formula  system  theory  remark  ΔBE(N 1s) relative to N bound to 2 C and Sn in TDMASn vapor [eV]  initial-state shift ΔE_init(N 1s) relative to N bonded to 2 C and Sn in a free Sn(NMe2)4 molecule [eV]  screening contribution to the N 1s binding-energy shift relative to N bonded to 2 C and Sn in tetrakis(dimethylamido)tin vapour [eV]
(0001) face of beta-Si3N4 bearing 6.0 NH2 and 6.0 NH species per square nanometre  N atom (in a molecule with no bond to the surface; bonded to 2 C and Sn; accepting an H bond from N; one of 4 alike) of intact adsorbed Sn(NMe2)4, areal coverage of 0.67 per square nanometer  r²SCAN ΔSCF on r²SCAN+rVV10 geometries  not checked against measurements  -0.45  0.29  -0.74